With r2SCAN molecular dynamics, we obtain for the recoil ejection of CuH from the surface of pristine Cu(110) after an uptake of 1.4 H atoms nm⁻² (CuH incl. shared ligands, outward surface-normal recoil of 4.787 eV (one trajectory), 7 Cu-Cu and 2 H-Cu surface bonds, Cu 0.51 Å below the top atom, 0.72 nm² cell, 0 K) a spin magnetic moment within the atom-centered spheres of the CuH at 151.06 fs into the trajectory of 0.00 μ_B and a spin magnetic moment within the atom-centered spheres of the CuH at 195.06 fs into the trajectory of 0.00 μ_B.